First-principles data

At the r²SCAN with HSE06 band edges level, palladium in an interstitial position (Pd(i)) in cubic La2O3 (Ia-3) (remark: a lower state may be missing; the guest may have taken a host atom's site; less sure for a partly filled d or f shell; r2SCAN misplaces the host's 4f levels; the host's gap may be too narrow) shows a transition level above valence band (0/-2) of 4.12 eV and a transition level below conduction band (0/-2) of 0.81 eV.

According to RPBE on r²SCAN geometries, a substitutional germanium impurity at the tantalum site (Ge(Ta)) in Ta2N (P-31m) (remark: not checked against measurements) has a solution energy (against bulk Ge and bulk Ta) of 3.11 eV.

At the r²SCAN with semicore states level, an O atom (bonded to 1 In and 3 Zn at 1.92 to 2.30 Å) in a-InGaZnO (In:Ga:Zn = 10:1:1) (defect-free, quenched sample 5) (remark: such values missed their lab check; a learned potential made the glass) shows a quadrupole coupling C_Q of ¹⁷O of -2.07 MHz.

At the r²SCAN+rVV10 + harmonic transition-state theory on rescaled rev-vdW-DF2 geometries and vibrations level, O diffusion into the stepped Ir(211) surface (the most weakly bound atom of an adsorbed layer of 5.5 O atoms/nm² (4 per cell), with the others left on the surface, from its most stable site on the surface to that up to 2.15 Å deep) (remark: not checked against measurements; the highest saddle may be that of a move along the surface; rough, as the saddle is mainly a motion of other atoms; the saddle leads to a state with a displaced host atom) shows a log10 of the rate constant in s⁻¹ (200 °C) of -10.0, a log10 of the rate constant in s⁻¹ (300 °C) of -6.1 and a log10 of the rate constant in s⁻¹ (400 °C) of -3.3.

At the HSE06 ΔSCF on r²SCAN geometries level, the complex formed by oxygen in an interstitial position and a substitutional aluminum impurity at the silicon site (O(i)–Al(Si)) in 4H-SiC (4H polytype, charge +1, on the Si site with 4 C at 1.88 to 1.89 Å and the C site with 4 Si at 1.88 to 1.90 Å, atom: Al with 1 O at 1.91 Å and 3 C at 1.91 to 1.97 Å, part of the defect) (remark: such values missed their lab check, which had only other elements) shows a core-level Al 2p binding-energy shift (relative to Al on Si's site at charge -1) of 1.85 eV.

According to RPBE//rev-vdW-DF2, the reaction Al(CH3)2Cl* → Al(CH3)Cl* + CH3* on Al-terminated RuAl(100) precovered with 1.9 tmm per nm² (1.07 nm² cell, tmm: trimethylenemethane) (remark: the barrier may be too high, as the path starts above the reactants' lowest state; no saddle, and the path may rise further) has an energy of the proposed path's top above the adsorbed reactant of 1.19 eV and an energy of the proposed path's top relative to the gas-phase reactant of 0.68 eV.

At the harmonic transition-state theory on r²SCAN+rVV10//rev-vdW-DF2 level, the reaction Mo(PhEt)2* → Mo(PhEt)* + PhEt* on Mo(110) precovered with 9.1 O per nm² (1.75 nm² cell, PhEt: ethylbenzene) (remark: the same calculation in rev-vdW-DF2 missed its lab check on clean surfaces' barriers; the path may rise further; any barrier to entering the layer is left out; only an estimate, as no saddle converged; may be too fast, as any rise to the separated fragments isn't counted) shows a log10 of the reaction probability per collision from the gas (300 °C, if the layer doesn't block it) of 0.0.

According to harmonic transition-state theory on optB88-vdW//rev-vdW-DF2, the reaction Ru(EtCp)(dmpd)* → Ru(dmpd)* + (EtCp)* on Ru(10-15) precovered with 11.8 H per nm² (1.69 nm² cell, dmpd: 2,4-dimethylpentadienyl) (remark: the same calculation in rev-vdW-DF2 missed its lab check on clean surfaces' barriers; the barrier may be far too high, as the path may not begin at the reactant's lowest pose; DFT didn't follow the whole path; may be too fast, as any rise to the separated fragments isn't counted) has a log10 of the forward rate constant in s⁻¹ (200 °C) of -3.7, a log10 of the forward rate constant in s⁻¹ (300 °C) of -0.8, a log10 of the forward rate constant in s⁻¹ (400 °C) of 1.3 and a log10 of the reaction probability per collision from the gas (300 °C, if the layer doesn't block it) of 0.0.

At the HSE06 ΔSCF on r²SCAN geometries level, a Ga atom (neighbours O at 1.84, 1.89 and 1.90 Å; H at 1.55 Å; nearest metal Ga at 2.90 Å; 1.55 Å from the defect) at an O vacancy holding one H (charge +1; as H on metal; the missing O was bonded to 3 Ga; nearest metals Ga at 1.9 Å, Ga at 2.4 Å, Ga at 2.8 Å, Zn at 2.9 Å and Zn at 3.4 Å) in amorphous ternary oxide containing gallium and zinc in a mole ratio of 1 to 1 (remark: not checked against measurements; a learned potential made the glass; without the cell's charged background, about 0.2 eV higher per unit of positive charge) shows a core-level Ga 2p binding-energy shift (relative to its element's mean in the defect-free film) of -0.22 eV.

According to DFT-HSE06, the complex formed by a missing aluminum atom and a substitutional nitrogen impurity at the oxygen site (V(Al)–N(O)) in θ-Al2O3 (C2/m) (charge -3, spin 1/2, on the Al site with 4 O at a mean 1.77 Å and the O site with 3 Al at a mean 1.83 Å, about Cs symmetry, nucleus: O with 4 Al at 1.80 to 2.03 Å, 2.46 Å from the atom with the most spin, mean of 2 alike) has an isotropic ¹⁷O hyperfine coupling a of -17.1 MHz, an axial ¹⁷O hyperfine coupling b (A∥ = a + 2b) of -5.21 MHz, a quadrupole coupling eQVzz/h of ¹⁷O of 1.15 MHz, a field-gradient asymmetry η of 0.64, a net spin on the atom (in its Voronoi cell) of 0.029 electrons and a net s spin on the atom (in its PAW sphere) of 0.002 electrons.

At the DFT-r2SCAN level, Lu on Hf's site next to Zr on Hf's site in monoclinic HfO2 (P21/c) (charge -1) (remark: such values missed their lab check) shows an initial-state O 1s binding-energy shift from the perfect crystal (one atom 0.7 Å from the defect's centre) of -0.49 eV, an initial-state O 1s binding-energy shift from the perfect crystal (one atom 2.4 Å from the defect's centre) of -0.44 eV, an initial-state O 1s binding-energy shift from the perfect crystal (one atom 2.5 Å from the defect's centre, the lower in value of 2 sorts there) of -0.48 eV, an initial-state O 1s binding-energy shift from the perfect crystal (one atom 2.5 Å from the defect's centre, the higher in value of 2 sorts there) of -0.18 eV, an initial-state O 1s binding-energy shift from the perfect crystal (mean over 2 atoms 2.9 Å from the defect's centre) of -0.16 eV and an initial-state O 1s binding-energy shift from the perfect crystal (one atom 3.0 Å from the defect's centre, the lower in value of 2 sorts there) of -0.39 eV.

According to HISS, amorphous indium gallium zinc oxide (In:Ga:Zn = 2:1:1 in atomic ratio) with interstitial oxygen (at a site where it rests at charge 0 as a peroxide ion, with O bonded to In at 2.25 Å, In at 2.34 Å, and O bonded to In at 2.23 Å, In at 2.29 Å, In at 2.30 Å) (remark: a learned potential made the glass; not checked against measurements, and a related check on crystals missed; a single hole may be bound too weakly; one site in one model; includes a lasting rearrangement of the glass) has an effective correlation energy U of -1.17 eV.

According to r²SCAN+rVV10, O2 adsorbed on amorphous Ta2O5 with 4.7 OH per nm² (coverage 0.79 per nm², intact) (remark: one small patch, and a learned potential made the glass; the surface is metastable, as it has a lower form) has a shortest nonbonded distance from adsorbate O to surface Ta of 3.65 Å and a largest change in O-O bond length on adsorption of 0.001 Å.

At the r²SCAN molecular dynamics level, the recoil ejection of Br from the surface of initially bare Al(110), then modified (added Br: 1.1 per nm²) (kick along the outward normal to the Br atom, which has 1 Br-Al bond to the surface and is outermost, 0.90 nm² cell at 0 K) (remark: not checked against measurements) shows an outward kinetic energy left to the BrAl once it has escaped (estimated after a recoil of 3.392 eV) of 0.06 eV, an outward kinetic energy left to the BrAl once it has escaped (estimated after a recoil of 3.579 eV) of 0.16 eV, an outward kinetic energy left to the BrAl once it has escaped (estimated after a recoil of 4.678 eV) of 0.75 eV and an outward kinetic energy left to the BrAl once it has escaped (estimated after a recoil of 5.011 eV) of 0.63 eV.

At the harmonic transition-state theory on r²SCAN+rVV10//rev-vdW-DF2 level, CF2CCHC(CF2)OH(a) → CF2CCHC(CF2)O(a) + H(a) on the Al-terminated (001) face of θ-CuAl2 (remark: the same calculation in rev-vdW-DF2 missed its lab check on barriers; the surface itself rearranges) shows a log10 of the backward rate constant in s⁻¹ (300 °C, per site at unit coverages) of -0.2.

According to rev-vdW-DF2, the band of the antisymmetric C-H stretch of CH3 bonded to N (the lower in wavenumber of 2 such; 2 modes per cell) at the reacting site before the step O-Hf(C5H5)(NMe2)(OH)* + H2O → O-Hf(C5H5)(OH)2* + HNMe2 (earlier: HfCp(NMe2)3 binds at O-H and loses NMe2 as HNMe2, then H2O replaces the grafted group's NMe2 with OH, releasing HNMe2) on SiO2(101) (α-cristobalite, 4.9 single silanols/nm²) (1.6 nm² cell) (remark: such values missed their lab check in r2SCAN+rVV10) has a harmonic wavenumber (intensity-weighted mean) of 2906 cm-1.

According to ωB97M-V/C-PCM//B3LYP-D4, the reaction of F⁻ with the Si(SiH3)3–Br cluster model of halogen-etched Si that breaks the Si–Br bond in water (4 further explicit waters, etchant at 1 mol/L, associative path) (remark: this method missed its lab check) has a Gibbs energy of the intermediate relative to the separated reactants (adduct, 25 °C) of -51.1 kJ/mol and a Gibbs energy of the product complex relative to the separated reactants (25 °C) of -53.0 kJ/mol.

According to rev-vdW-DF2, the band of the umbrella of CH3 bonded to C (mixed with the wag of CH2 bonded to C and N; 4 modes per cell) at the reacting site after the step Hf(NEtMe)4 → Hf(NEtMe)3* + NEtMe* on clean p(2×2)-reconstructed Ge(100) surface with asymmetric dimers (1.3 nm² cell) (remark: the product may have lower forms) has a harmonic wavenumber (intensity-weighted mean) of 1353 cm-1.

According to rev-vdW-DF2, I loss from SiClI* to give SiCl* and I* on the Si-terminated (210) facet of HfSi (axis convention b < c < a) (remark: this method missed its lab check) has an activation barrier from the adsorbed reactant of 0.12 eV.

According to r²SCAN+rVV10, wz-ZnO with Si and compensating vacancies on 2.08% and 2.08% of the cation lattice sites, respectively (stress-free, one quasi-random Zn46SiO48 cell, lowest unconstrained path found for polarization reversal in 48 formula units) (remark: not checked against measurements) has a switching barrier of 59.2 meV per formula unit.

At the r²SCAN-D4//ωB97X-D3(BJ) level, the gas-phase reaction SiH2(CH3)(N(CH3)2) + AlH3 → SiH3N(CH3)2 + AlH2(CH3) (remark: not checked against measurements) shows an activation enthalpy at 298 K (from separated reactants, singlet path) of 37.1 kJ/mol.

At the DFT-HSE06 level, P on Si's site with added H near the interface of SiO2 on Si0.75Ge0.25(001) strained to Si (3.5 Å into the Si0.75Ge0.25 from interface 1) (remark: one site in one model; the passivant doesn't stay bonded at the defect; not checked against measurements) shows a binding energy (positive if bound) relative to interstitial H 8.3 Å into the Si0.75Ge0.25 (Fermi level at the VBM of Si0.75Ge0.25) of -0.09 eV, a binding energy (positive if bound) relative to interstitial H 8.3 Å into the Si0.75Ge0.25 (Fermi level at mid-gap of Si0.75Ge0.25) of 0.64 eV and a binding energy (positive if bound) relative to interstitial H 8.3 Å into the Si0.75Ge0.25 (Fermi level at the CBM of Si0.75Ge0.25) of 0.64 eV.

At the transition-state theory on ωB97M-V//r²SCAN+rVV10 level, the reaction O-H* + Sn(NMe2)4 → O-Sn(NMe2)3* + HNMe2 (first ligand exchange) on Si(100)-(2×1), with one OH and one H on each dimer, and every OH on the same side of the row (1.18 nm² cell) (remark: r2SCAN+rVV10 missed its lab check on barriers; a lower path may exist) shows a log10 of the rate constant of crossing the barrier in s⁻¹ (from the adsorbed state, 100 °C) of 11.8 and a log10 of the rate constant of crossing the barrier in s⁻¹ (from the adsorbed state, 200 °C) of 12.1.

According to HSE06 on r²SCAN+rVV10 geometries, tetragonal (P42/nmc) HfO2 with Ca on 6.25% of the cation sites and Nb on 12.5% of the cation sites (stress-free, one quasi-random Hf26Nb4Ca2O64 cell) (remark: not checked against measurements; the tetragonal cell is distorted, and is tetragonal only on average) has a highest filled level relative to the polar Pca21 phase's (aligned at the anions) of -0.06 eV and a lowest empty level relative to the polar Pca21 phase's (aligned at the anions) of 0.02 eV.

At the DFT-r2SCAN level, P on As's site at the Ga core of the 30° Shockley partial in GaAs (F-43m) (Burgers vector 1/6⟨112⟩, line along ⟨110⟩, glide plane (111), core structure: glide set, with its core atoms paired along the line, one defect per 16.0 Å of line) (remark: this method missed its lab check in Si) shows a binding energy to the dislocation (positive if they attract, Fermi level 0.18 eV above the valence band) of 0.11 eV and a binding energy to the dislocation (positive if they attract, Fermi level 0.88 eV above the valence band) of 0.07 eV.

At the DD-r²SCAN level, the complex formed by a missing oxygen atom and a substitutional aluminum impurity at the scandium site (V(O)–Al(Sc)) in cubic Sc2O3 (Ia-3) (in its lowest form at each charge) (remark: its two charges lie on unlike sites or axes; not checked against measurements) shows a transition level above valence band (+2/+1) of 4.27 eV, a pressure coefficient of the transition level's height above the valence band (+2/+1) of -12 meV/GPa and a pressure coefficient of the transition level's depth below the conduction band (+2/+1) of 21 meV/GPa.

At the rev-vdW-DF2 level, the reaction cyclo[C(CH2CH3)CH2CH2CHCH]* → EtCpH* + H* on Al-terminated NiAl(100) (EtCpH: 1-ethylcyclopentadiene) (remark: this method missed its lab check; the barrier may be too low, as DFT didn't follow the whole path) shows an activation barrier from the adsorbed reactant of 0.86 eV.

According to HISS, a twofold-coordinated N with a dangling bond (bonded to two Si) near Si3N4/GaN interfaces on polar GaN faces (4.6 Å into the amorphous Si3N4 from interface 2, the N face, (000-1), of GaN against Si3N4) (remark: one site in one model; the same calculation in HSE06 missed its lab check) has a transition level above valence band of GaN (0/-1) of 1.74 eV.

According to HSE06-D3(BJ)//r²SCAN+rVV10, the reaction Y* + CO(g) → Y(CO)* at a top Y atom (originally bonded to 3 O and 3 F) on Y2O3(111) (bixbyite, Ia-3, fluorinated surface, 3.1 F/nm²) (1.94 nm² cell) (remark: not checked against measurements; a state may be metastable) has a reaction energy of the ligand's uptake of -0.21 eV.

At the HSE06 ΔSCF on r²SCAN geometries level, the complex formed by a substitutional gallium impurity at the zinc site and a substitutional copper impurity at the zinc site (Ga(Zn)–Cu(Zn)) in ZnO (charge 0, atom: O with 1 Ga at 1.83 Å, 2 Zn at 1.97 Å and 1 Cu at 2.38 Å, 1.8 Å from the defect) (remark: such values missed their lab check) shows a core-level O 1s binding-energy shift (relative to the perfect crystal) of -0.02 eV.

At the PBE0-D3(BJ)/SMD//B3LYP-D4 with no outer waters level, the aqueous conversion of [NiI2(H2O)4] (octahedral, triplet) to [NiI2(H2O)3] (square pyramidal, triplet) (balanced by liquid water) (remark: not checked against measurements) shows a standard Gibbs energy change at 25 °C of 14.7 kJ/mol.

According to rev-vdW-DF2//r²SCAN+rVV10, the ligand transfer F* + AlCl(CH3)2 → Cl* + AlF(CH3)2, which hands Cl to a top Y atom (originally bonded to 8 F) on YF3(010) (1.66 nm² cell) (remark: not checked against measurements) has an adsorption energy before reaction (negative if bound) of -1.30 eV, a reaction energy (from the separated reactants to the separated products) of -0.08 eV, a reaction energy (from the separated reactants to the adsorbed products, before desorption) of -1.69 eV and a desorption energy of the gaseous product of 1.62 eV.